Task: estimate the r²SCAN result for monoclinic Ca2ScIrO6 (space group C2/m).
Answer: N(EF) 0.28 per eV per atom

Task: estimate the r²SCAN result for RuIrPd2 (space group R3m).
Answer: N(EF) 1.19 per eV per atom

Q: What does r²SCAN give for monoclinic AgAu4Zn (space group C2/m)?
A: The N(EF) is 0.26 per eV per atom.

Task: estimate the r²SCAN result for rhombohedral Sc4Ir2Ga (space group R-3m).
Answer: N(EF) 0.50 per eV per atom

Task: estimate the r²SCAN result for tetragonal Ti2IrB2 (space group P4/mbm).
Answer: N(EF) 0.42 per eV per atom

Task: estimate the r²SCAN result for monoclinic Ti2CuZn8 (space group C2/m).
Answer: N(EF) 0.33 per eV per atom

Q: What does r²SCAN give for orthorhombic In13Sn3 (space group Amm2)?
A: The N(EF) is 0.45 per eV per atom.

Q: What does r²SCAN give for orthorhombic TaMnCoIr (space group Pmmm)?
A: The N(EF) is 0.44 per eV per atom.

Q: What does r²SCAN give for tetragonal LaMgGe2 (space group I4_1/amd)?
A: The N(EF) is 0.23 per eV per atom.

Task: estimate the r²SCAN result for monoclinic Mo4Al17 (space group C2/c).
Answer: N(EF) 0.24 per eV per atom

Q: What does r²SCAN give for tetragonal Pt12AuIn3 (space group P4/mmm)?
A: The N(EF) is 0.98 per eV per atom.

Q: What does r²SCAN give for Pd6SnSb (space group P4/mmm)?
A: The N(EF) is 0.45 per eV per atom.

Q: What does r²SCAN give for orthorhombic AuSn2 (space group Pnnm)?
A: The N(EF) is 0.31 per eV per atom.

Task: estimate the r²SCAN result for orthorhombic Ti4CSb2 (space group Pbam).
Answer: N(EF) 0.68 per eV per atom

Task: estimate the r²SCAN result for Sc3As2 (space group P4/m).
Answer: N(EF) 0.66 per eV per atom

Q: What does r²SCAN give for tetragonal SrMg6Zn2 (space group P4/mmm)?
A: The N(EF) is 0.45 per eV per atom.

Q: What does r²SCAN give for Ba11Bi9O30 (space group P-1)?
A: The N(EF) is 0.14 per eV per atom.

Task: estimate the r²SCAN result for Y2Ni3PtGa4 (space group P-4m2).
Answer: N(EF) 0.58 per eV per atom

Q: What does r²SCAN give for ScPd3Zn2 (space group Cmmm)?
A: The N(EF) is 0.26 per eV per atom.

Task: estimate the r²SCAN+U result for monoclinic NiVO4 (space group C2/m).
Answer: N(EF) 0.17 per eV per atom

Task: estimate the r²SCAN result for Ca2FeZnN (space group P4/mmm).
Answer: N(EF) 0.42 per eV per atom

Q: What does r²SCAN+rVV10 give for trigonal BaSr3Cu4 (space group P3m1)?
A: The N(EF) is 0.55 per eV per atom.

Task: estimate the r²SCAN result for monoclinic Ca2Zn2In (space group C2/m).
Answer: N(EF) 0.57 per eV per atom

Q: What does r²SCAN give for YZr2N3 (space group I4/mmm)?
A: The N(EF) is 0.25 per eV per atom.